DFT results

1. a-Ga2O3, O atom (bonded to 3 Ga; 2.88 Å from the defect) at an O vacancy holding one H (charge -1; as H on metal; the missing O was bonded to 3 Ga; nearest metals Ga at 1.9 Å, Ga at 2.0 Å, Ga at 2.2 Å, Ga at 3.0 Å and Ga at 3.2 Å): HSE06 on r2SCAN geometries (remark: such values missed their lab check; a learned potential made the glass; metals trap two of the electrons) C_Q(¹⁷O) 5.51 MHz
2. amorphous 2:1:1 indium-gallium-zinc oxide, O atom (bonded to 2 In and 1 Ga; 2.65 Å from the defect) at interstitial H (charge +1; as a hydroxyl; nearest metals Zn at 2.6 Å, In at 2.7 Å, In at 3.0 Å, In at 3.0 Å and In at 3.0 Å): LAK on r2SCAN geometries (remark: such values missed their lab check; a learned potential made the glass; includes a lasting rearrangement of the glass) C_Q(¹⁷O) 3.51 MHz
3. Ta diffusion along the coincidence interface of Ir(111) with Ti-terminated TiN(111), matched at 16:13 surface cells, rotated by 13.9°, TiN strained by 0.8% and 0.8%: RPBE (remark: the same calculation in r2SCAN missed its lab check; an idealized interface; metastable, as the host can rebuild around the defect) substitutional tantalum–iridium vacancy pair energy relative to the most stable tantalum state there 0.90 eV
4. bilayer of GaSe-type Ga2SeTe (Se-Ga-Ga-Te from the bottom) on ZrSe2 in AbC CbbC stacking, sites labeled bottom to top, uppercase for anions and lowercase for cations, strained to the same lattice parameter: r2SCAN+rVV10 (remark: not checked against measurements) energy relative to AbC AccA stacking 77.62 meV per unit cell, vertical distance between the nearest atomic planes of adjacent layers 3.815 angstrom, potential step ΔV (upper minus lower vacuum) 475.8 mV
5. corundum (Al2O3), interstitial molybdenum, charge +1, spin 1/2, about Ci symmetry, nucleus: Al with 6 O at 1.83 to 2.00 Å, 2.85 Å from the atom with the most spin, mean of 2 alike: PBEsol on HSE06 geometries atomic spin population (Voronoi partitioning) 0.006 electrons
6. cleavage of the Ge–O bond by HF in water for the Ge(OH)3-OSiH3 cluster model of oxidized SiGe, extra explicit waters: 6, etchant: 1 M, mechanism: associative: r2SCAN-D4/SMD//B3LYP-D4 (remark: this method missed its lab check) activation free energy at 25 °C (largest rise from the reactants or any earlier minimum) 29.7 kJ/mol, log10 of the per-bond transition state theory rate in s⁻¹ at 25 °C in 1 M etchant 7.6
7. polar orthorhombic (Pca21) HfO2 with N on 3.12% of the anion sites and compensating vacancies on 1.56% of the O sites, clamped to the polar phase's (001) plane at 0% biaxial strain, in its own lowest orientation, Hf32O61N2 cell: HSE06 on r2SCAN+rVV10 geometries (remark: not checked against measurements) calculated E_gap (counting any defect levels) 4.80 eV
8. surface step CH3C(CH)CH3* → CH3CCH3* + CH* on molybdenum/silicon-terminated tetragonal MoSi2(110): rev-vdW-DF2 (remark: this method missed its lab check; the barrier may be too low, as DFT didn't follow the whole path) activation energy from the adsorbed reactant 0.66 eV
9. otherwise clean 2×1 surface of fully strained Si0.5Ge0.5(001) on Si, in-plane strain −2.0%, reaction SiHCl2* → SiHCl* + Cl* (decomposition of an adsorbed fragment; the group's Cl moves to a surface Si atom that is three or more bonds from its site, and its Si atom bonds to a surface Si atom that is two bonds from its site) at the two atoms of one dimer (Si-SiHCl2 and Si-H), 2.36 nm² surface cell: r2SCAN+rVV10 (remark: not checked against measurements; a state with two lone dangling bonds may have a lower, spin-polarized form; one random arrangement of the alloy) E_rxn -0.59 eV
10. hydroxylated monoclinic HfO2(-111), with 2.3 terminal OH and 2.3 bridging OH per nm², C atom (bonded to 3 H and N; one of 4 alike) of intact adsorbed SiH2(NMe2)2, coverage 0.76 per nm²: r2SCAN ΔSCF on r2SCAN+rVV10 geometries (remark: its lab check passed, but had no case like this; a bond of the surface opens) C 1s binding energy (referenced to the vacuum level of the adsorbate-free surface, calibrated to one measured line) 290.46 eV
11. AuAl2 (space group Fm-3m, No. 225), tungsten replacing aluminum, chemical-potential range limited by precipitation of the pure elements or by vacancies forming spontaneously, without other compounds as competing phases: RPBE on r2SCAN geometries (remark: not checked against measurements) solution energy of W under Au-rich conditions, relative to bulk W 2.61 eV, solution energy of W under Al-rich conditions, relative to bulk W 3.24 eV
12. ordered Hf0.5Zr0.5O2 (space group Pc, No. 7), nitrogen–aluminum defect pair (N_O–Al_Zr), polar orthorhombic phase, Hf and Zr in alternate (001) planes, charge +1, at a 3-fold site of O, C1 symmetry, atom: the defect's Al, with 4 O and 1 N as neighbours: r2SCAN largest eigenvalue of the on-site force-constant matrix (all other atoms held fixed) 27.9 eV/Å², self-force constant along the middle principal axis with the rest of the lattice frozen 17.5 eV/Å², minimum principal value of the onsite force-constant tensor Φii (all other atoms clamped) 9.11 eV/Å²